Gd₆MnS₁₄Si₂ (P3, #143) by r2SCAN => energy above hull 0.0 meV/atom, cohesive energy 5.26 eV/atom, density 5.11 g/cm³